{"compound": "La3InSn3", "space_group": "P-1", "system": "neutral La vacancy (8-fold site), 28-atom cell", "method": "hybrid DFT (HSE06)", "electronic density of states near the Fermi level (within about 0.4 eV) [states/eV per atom]": 0.489}